Simulation summary

Crystal & Symmetry & Method & Theoretical band gap [eV] \\
\hline
BiO$_{4}$Sc & No. 65 & HSE06 & 1.8 \\